1. ordered SnS1.5Se0.5 (space group Pm), 2D form, 1 layer: PBE+D3(BJ) (remark: doubtful) EA 5.2 eV
2. osbornite (TiN): PBEsol mean density of states in a window of roughly ±0.2 eV centred on E_F 0.393 states/eV per atom, mean Fermi velocity ⟨v_F⟩ 7.467 10⁵ m/s